Computed values

[HSE06 hybrid DFT] SiO2 on the polar faces of 4H-SiC (model 3), C atom (bonded to 4 Si at 1.84 to 1.87 Å; 2.5 Å from the defect's centre; 1.5 Å into the 4H-SiC from the interface at the Si face (0001) of 4H-SiC) at a C dangling bond (backed by three Si, a C adatom on the hollow site) (charge +1; 0.3 Å into the amorphous SiO2 from the interface at the Si face (0001) of 4H-SiC) in a stack (remark: one small model of the interface): q_IAO(C) in the ground state = -1.06 e